| crystal | space group | case | theory | remark | result |
|---|---|---|---|---|---|
| tetragonal germanium dioxide | - | (Al_Ge + V_O) complex, charge 0, spin 1/2, about C2v symmetry, nucleus: O with 3 Ge at 1.88 to 1.90 Å, 1.9 Å from the atom with the most spin, mean of 4 alike | HSE06 | this charge is never the stable one | net p spin on the atom (in its PAW sphere) 0.023 electrons |
| second transition state in the aqueous cleavage of the Si-O bond of Si(OH)2-O in the ring Si(OH)2O(SiH2O)2 (a cluster model of strained SiO2) by H2PO4⁻ | - | 3 further explicit waters, etchant at 1 mol/L, associative path; at this point: Si-O breaks and H transfer | ωB97M-V/SMD//B3LYP-D4 | - | Si-O Wiberg bond order (bond to the leaving group) 0.28; intrinsic atomic orbital charge on the central Si 1.89 e; intrinsic atomic orbital charge on the leaving O -1.02 e |
| In-Zn-O in the amorphous phase (In:Zn at. ratio 1:1) | - | In atom (bonded to 6 O; 2.59 Å from the defect) at an O vacancy holding two H (charge +2; as one H on metal and a hydroxyl; the missing O was bonded to 2 In and 2 Zn; nearest metals Zn at 1.9 Å, In at 2.1 Å, Zn at 2.6 Å, In at 3.0 Å and In at 3.6 Å) | HSE06 on r²SCAN geometries | such values missed their lab check, which had only other elements; a learned potential made the glass | quadrupole coupling C_Q of ¹¹⁵In -231 MHz |
| iodine transfer from SiBrI* to the Sc/Si-terminated ScSi(010) surface (c < a < b axis convention) to give SiBr* and I* | - | - | optB88-vdW//rev-vdW-DF2 | the same calculation in rev-vdW-DF2 missed its lab check; no saddle was found on the path; further bonds break past the saddle | energy of the proposed path's top above the adsorbed reactant 0.16 eV |
| hydroxylated m-HfO2(-111) slab carrying 2.3 terminal OH and 2.3 bridging OH groups per square nanometre | - | reaction OH* + HCOOH → O2CH* + H2O (surface group's replacement), 1.31 nm² supercell | r²SCAN+rVV10 | - | highest occupied level of the slab (before the step, relative to vacuum) -7.02 eV; lowest unoccupied level of the slab (before the step, relative to vacuum) -2.18 eV; highest occupied level of the slab (after the step, with any gaseous product gone, relative to vacuum) -6.74 eV; lowest unoccupied level of the slab (after the step, with any gaseous product gone, relative to vacuum) -1.98 eV |
| Zn-doped Ge (Fd-3m, 6.8×10²⁰ cm⁻³, 1.56 at.% substitutional Zn) | - | periodic charge-neutral doping, pristine r2SCAN lattice constants, SOC not included, using the L-valley conduction band edge | HSE06 on r²SCAN geometries | this method missed its lab check | rise of the absorption edge (undoped host with as many holes in rigid bands) 0.883 eV; optical effective mass (undoped host with as many holes in rigid bands) 0.318 m_e; unscreened plasma energy (undoped host with as many holes in rigid bands) 2.44 eV |
| potassium-doped ZrO2, antipolar orthorhombic phase (Pbca), 6.25% of cation sites doped, 4.69% of oxygen sites vacant as compensation | - | stress-free, Zr30K2O61 SQS supercell, one configuration | PBEsol | not checked against measurements; a more distorted form of the stress-free polar phase is lower | energy relative to the polar Pca21 phase -20.8 meV per formula unit |
| beta-gallium oxide | - | point defect Na_Ga, charge -2, at a 6-fold site of Ga, Cs symmetry, atom: the defect's Na, with 6 O as neighbours | HSE06 at r²SCAN's lattice | - | single-atom (Einstein) wavenumber (stiffest axis, with all other atoms held, 80-site cell, one k-point) 344 cm-1 |
| dissociation step *Rh(CH2CHCH2)(CO)2 → *Rh(CO)2 + *CH2CHCH2 on the (100) facet of Rh | - | - | RPBE//rev-vdW-DF2 | it probably has a faster way to split | activation barrier from the adsorbed reactant 0.14 eV; energy of the transition state relative to the gas-phase reactant -1.58 eV |
| an N vacancy near the interface of Si3N4 on the polar faces of Al0.25Ga0.75N | - | 3.9 Å into the Al0.25Ga0.75N from interface 1, the metal face, (0001), of Al0.25Ga0.75N against Si3N4, at a site bonded to 4 Ga | HSE06 | one site in one model; this method missed its lab check | transition level above valence band of Al0.25Ga0.75N (+3/+1) 0.64 eV; transition level below conduction band of Al0.25Ga0.75N (+3/+1) 3.08 eV; transition level above valence band of amorphous Si3N4 (+3/+1) -0.16 eV; transition level below conduction band of amorphous Si3N4 (+3/+1) 4.60 eV; transition level above valence band of Al0.25Ga0.75N (+1/0) 3.02 eV; transition level below conduction band of Al0.25Ga0.75N (+1/0) 0.70 eV |
| aqueous-phase oxidation of SiH-Si at its Si-Si bond (corner site, H-passivated Si10 cluster, (111) model) by H2O2 with NH3 | - | microsolvated by 3 additional waters, 1 M etchant with its components preassociated, oxidation via a stepwise route | PBE0-D3(BJ)/SMD//B3LYP-D4 | this method missed its lab check | Gibbs energy barrier at 25 °C (largest rise from the reactants or any minimum reached first) 67.9 kJ/mol; log10 of the Eyring rate per bond in s⁻¹ (25 °C, 1 mol/L of preassociated etchant) 0.9 |
| hexagonal Ti2AlC | P63/mmc | potassium diffusing by the vacancy mechanism, substituting for Al, as a complex with a vacant Al site | r²SCAN | this method missed its lab check; a structure wasn't relaxed in its final electronic state | activation energy of diffusion at a fixed vacancy concentration 0.49 eV |